Computed values

compound	case	method	remark	result
oxygen interstitial close to the amorphous HfO2/amorphous InGa3Zn2O8 interface	2.5 Å from interface 1 inside amorphous HfO2, coordinated by 2 Hf + 1 O in the +2 charge state and by 3 Hf + 1 Zn in the -2 state	TASK	one site in one model; includes a wider rearrangement of the stack; the defect moves or rebonds away from this site; the same calculation in HSE06 missed its lab check	Fermi level above the amorphous InGa3Zn2O8 VBM at which charge states 0 and -2 have equal formation energy 1.48 eV
O vacancy next to 2 substitutional N on 2 neighboring O sites, near the interface of amorphous Al2O3 on amorphous InGa3Zn2O8	0.3 Å into the a-InGa3Zn2O8 from interface 1	HSE06	one site in one model; a metastable level; involves a charge at which two N have bonded as N2 or its anion; includes a wider rearrangement of the stack; this method missed its lab check	Fermi level above the amorphous InGa3Zn2O8 VBM at which charge states +5 and +4 have equal formation energy 2.27 eV